crystal & system & theory & remark & log10 of the net turnover frequency in s⁻¹ at 150 °C, neglecting competing reactions & log10 of the net turnover frequency in s⁻¹ at 250 °C, neglecting competing reactions & log10 of the net turnover frequency in s⁻¹ at 350 °C, neglecting competing reactions \\
\hline
amorphous SiO₂ surface with an OH density of 4.1 nm⁻² & reaction [C7H5O2]* + Ru(EtCp)2 → EtCp* + [C7H5O2]Ru(EtCp) (Ru(EtCp)2 = bis(ethylcyclopentadienyl)ruthenium) at a full inhibitor layer of benzoic acid (bound by PhCOOH + OH* → C7H5O2* + H2O; 3.4 per nm²), 1.45 nm² cell, gas at 10 Pa & transition-state theory on optB88-vdW//r2SCAN+rVV10 & not checked against measurements; from a constrained structure, not a true saddle; one patch of a glass that a learned potential made; the final products' energy is unknown; the slab has a lower form; with estimated vibrations & -56.3 & -46.2 & -39.3 \\